Q: What does ωB97M-V//r2SCAN+rVV10 give for the reaction Zr(CH3COO)3* + F* + CH3COOH(g) → Zr(CH3COO)4* + HF(g) at a top Zr atom (originally bonded to 6 F; already out on the surface, 6.4 Å from its lattice site) on fluorinated m-ZrO2(-111) with 18.0 F/nm² (in a rebuilt form of the surface, 1.33 nm² cell) (remark: not checked against measurements; includes a rearrangement of the surface; the surface has many rebuilt forms, and lower ones may exist; the surface is metastable, as it has a lower form)?
A: The ΔE of ligand uptake is 0.07 eV.

Q: What does rev-vdW-DF2//r2SCAN+rVV10 give for the reaction Al(NMe2)* + F* + HNMe2(g) → Al(NMe2)2* + HF(g) at a top Al atom (originally bonded to 5 F) on α-AlF3, (11-20) surface (1.39 nm² cell) (remark: not checked against measurements; a state may be metastable)?
A: The ΔE of ligand uptake is 0.96 eV.